Calculated properties

Task: estimate the r²SCAN+rVV10 result for a Pt atom (bonded to 4 C, and to 2 O of the surface) of intact adsorbed Pt(MeCp)Me3 on amorphous InGaZnO4 surface with OH at an areal density of 6.9 nm⁻² (θ = 0.86 nm⁻²) (remark: one small patch, and a learned potential made the glass; the surface is metastable, as it has a lower form; partly dissociated, with a bond stretched by over 18%; a bond of the surface opens).
Answer: shortest Pt–C bond length 2.02 angstrom, maximum Pt–C bond length 2.43 angstrom, platinum–oxygen bond distance to the surface 2.24 angstrom and Δz above the uppermost heavy atom of the adsorbate-free surface 1.5 angstrom